DFT results

CH3C(CH3)O adsorbed on C49 TiSi2(021) with Si termination (a < c < b setting) by optB88-vdW//rev-vdW-DF2 (remark: the same calculation in rev-vdW-DF2 missed its lab check; the surface itself rearranges) → binding energy to the surface (negative if bound) -1.57 eV, ΔEf (vs. CH4(g), H2O(g), H2(g)) 1.24 eV
OH-terminated amorphous Al2O3 (7.2 OH nm⁻²), reaction C3H9OSi* + H* → C3H10OSi at a full inhibitor layer of (diethylamino)trimethylsilane (bound by SiMe3(NEt2) + H* → SiC3H9* + C4H11N; 2.7 per nm²), supercell area of 1.11 nm² by r²SCAN+rVV10 (remark: this method missed its lab check on layers' densities and losses; one patch of a glass that a learned potential made; the slab has a lower form) → barrier height 0.47 eV, ΔE_rxn (adsorbed products) 0.30 eV, reaction energy including product desorption 1.41 eV, gaseous product desorption energy 1.11 eV
zinc blende AlN with Dy on 16.7% of the cation sites, stress-free, one quasi-random Al40Dy8N48 cell by DFT-LDA (remark: not checked against measurements) → lattice constant a 4.479 Å
HF-mediated water attack that cleaves the Si–O bond of Si(OSiH3)2(CH3)-OSiH3 (a molecular model of a low-κ organosilicate) in aqueous solution, 3 additional explicit water molecules, 1 M etchant, direct pathway without adduct formation by PBE0-D3(BJ)/SMD//B3LYP-D4 (remark: this method missed its lab check; the change with temperature is unreliable) → base-10 logarithm of the per-bond Eyring rate in s⁻¹ at 80 °C and an etchant concentration of 1 mol L⁻¹ -4.2
the gas-phase dissociation PdOF⁺ → PdO⁺ + F by ωB97M-V//ωB97X-D3(BJ) (remark: not checked against measurements) → fragmentation energy at 0 K 1.46 eV
asymmetric 21.8° grain boundary (1 -5 3)/(1 -17 5) (Σ21) in CsCl-type IrAl by PBEsol + Landauer transport (remark: the same calculation in r2SCAN missed its lab check on pure metals' clean boundaries; may not be converged) → specific resistance 5.77 fΩ m², mean electron reflection probability for incidence from the (1 -5 3) grain 65.2 %, mean electron reflection probability for incidence from the (1 -17 5) grain 65.9 %, conductance per area from the Landauer formula 0.1135 ×10¹⁵ S/m²
reaction chain-C6* → 2 CCC* on Ni/Si-terminated NiSi(111), chain-C6: a chain of bare carbon atoms by r²SCAN+rVV10//rev-vdW-DF2 (remark: the same calculation in rev-vdW-DF2 missed its lab check; the surface itself rearranges; the barrier may be too low, as DFT didn't follow the whole path) → forward activation barrier from the adsorbed reactant 1.67 eV
dipolar dissociation (DD) channel e⁻ + TaF2Cl2 → F⁻ + [TaFCl2]⁺ + e⁻ (gas phase) by PBE0-D3(BJ)//ωB97X-D3(BJ) (remark: not checked against measurements) → reaction threshold energy from thermochemistry at 0 K 10.27 eV
gaseous BClBr⁻, singlet, anion of: bromochloroboron by ωB97X-D3(BJ) → harmonic wavenumber of normal mode 1 of 3 in order of increasing frequency 194 cm^-1, harmonic wavenumber of normal mode 2 of 3 in order of increasing frequency 408 cm^-1, harmonic wavenumber of normal mode 3 of 3 in order of increasing frequency 568 cm^-1
gaseous Ru(O2CH)3⁻, singlet, anion of: tris(formato)ruthenium by B2GP-PLYP-D3(BJ)//ωB97X-D3(BJ) → relative electronic energy of the triplet (singlet = 0) 0.18 eV
(In, F) co-doped anatase TiO2 (2 In_Ti + 2 F_O in 8 f.u.), lowest-energy configuration found, relaxed to zero stress, space group P-421m, parent anatase axes with a ≤ b by DFT (PBEsol) (remark: not checked against measurements) → a 3.805 Å, lattice parameter b 3.805 Å, c-axis length 10.241 Å, formula-unit volume 37.07 Å³
clean Mo(110) surface, surface Mo atom (bonded to 10 Mo, and to F of the adsorbate; level with the adsorbate-free surface's top heavy atom; one of 9 alike) beside reacted MoF6 (split into F4Mo (on Mo) and 2 × F (on Mo)), coverage 0.89 × 10¹⁴ cm⁻² by r²SCAN ΔSCF on r²SCAN+rVV10 geometries (remark: its lab check passed, but had no case like this; other products may be lower) → molybdenum 3d5/2 electron binding energy below the Fermi level after calibration against a single experimental peak 227.78 eV, Mo 3d5/2 relative binding energy (substrate line set to zero) -0.11 eV, initial-state component of the Mo 3d5/2 binding energy shift with respect to the substrate line 0.07 eV, final-state contribution to the Mo 3d5/2 core-level shift relative to the substrate peak -0.18 eV